{"formula": "Ba4Ir2AuZn", "sg": "P-6m2", "xc": "HSE06", "calculated bandgap [eV]": 0.00}
{"formula": "PbTiAs2O8", "sg": "C2/m", "case": "+1.5% biaxial strain in the (010) plane", "xc": "HSE06", "calculated bandgap [eV]": 4.09}
{"formula": "Rb2K2ZnP2", "sg": "R-3m", "xc": "SCAN", "calculated bandgap [eV]": 1.14}
{"formula": "Ag8CuIn3", "sg": "P3m1", "xc": "r2SCAN+SOC", "calculated bandgap [eV]": 0.00}
{"formula": "MgCd2SSe2", "sg": "Imm2", "xc": "HSE06", "calculated bandgap [eV]": 2.16}
{"formula": "SbTeSe3", "sg": "P21/m", "case": "at 6 GPa", "xc": "HSE06", "calculated bandgap [eV]": 0.00}
{"formula": "PtSSe", "sg": "P3m1", "xc": "optB88-vdW", "remark": "doubtful: the gap is so narrow that the bands may be crossed or inverted", "calculated bandgap [eV]": 0.09}
{"formula": "BaSrRh2O6", "sg": "P3m1", "case": "+3.6% biaxial strain in the (0001) plane, other dimensions held", "xc": "vdW-DF-C09", "calculated bandgap [eV]": 0.00}
{"formula": "MnZr3O", "sg": "Cmcm", "xc": "GGA-PBEsol", "calculated bandgap [eV]": 0.00}
{"formula": "Ta4SnC2As", "sg": "P-6m2", "xc": "WC", "calculated bandgap [eV]": 0.00}
{"formula": "C14H14Cl2N2O4Pt", "sg": "C2/c", "case": "at 4.5 GPa", "xc": "r2SCAN+D3(BJ)", "calculated bandgap [eV]": 2.36}
{"formula": "TaRh2Al", "sg": "P4/mmm", "case": "-3% uniaxial strain along [110], other dimensions held", "xc": "HSE06", "calculated bandgap [eV]": 0.00}
{"formula": "Yb2H3Br", "sg": "P-3m1", "case": "on the lattice of Eu2H3Br", "xc": "r²SCAN", "remark": "4f levels left out", "calculated bandgap [eV]": 2.16}
{"formula": "FeC6Sn2N6", "sg": "P-3", "xc": "r2SCAN+rVV10", "calculated bandgap [eV]": 3.70}
{"formula": "β-WB", "sg": "Cmcm", "xc": "N12", "calculated bandgap [eV]": 0.00, "experimental value": "band gap = 0 eV (β, orthorhombic Bf CrB-type, metallic, no gap)"}
{"formula": "K3AsP2", "sg": "C2/c", "xc": "optPBE-vdW", "calculated bandgap [eV]": 0.59}
{"formula": "C22H12S2", "sg": "P21", "case": "at 2 GPa", "xc": "HSE06+D3(BJ)", "calculated bandgap [eV]": 1.92}
{"formula": "NaAg2InCl6", "sg": "R3", "xc": "HSE06", "calculated bandgap [eV]": 3.27}
{"formula": "Ba2TiO4", "sg": "I4/mmm", "xc": "HSE06", "calculated bandgap [eV]": 3.30}
{"formula": "BaCaZr2O6", "sg": "Amm2", "xc": "HSE06@PBE", "calculated bandgap [eV]": 5.28}
{"formula": "C32H30O8S2", "sg": "P-1", "case": "at 0.5 GPa", "xc": "HISS", "calculated bandgap [eV]": 1.28}
{"formula": "TiMoCo3Pt3", "sg": "P-4m2", "case": "-2.25% biaxial strain in the (001) plane", "xc": "r²SCAN", "calculated bandgap [eV]": 0.00}
{"formula": "scheelite SrWO4", "sg": "I41/a", "case": "-3.6% biaxial strain in the (110) plane", "xc": "DD-RSH-CAM", "calculated bandgap [eV]": 7.51}
{"formula": "C4H6AuF6N2P", "sg": "Pa-3", "case": "+2% uniaxial strain along [110], other dimensions held", "xc": "HSE06+D3(BJ)", "remark": "doubtful: the cells may differ in a second way, such as a distortion that only some of them made, so their differences needn't come from the stated change", "calculated bandgap [eV]": 5.91}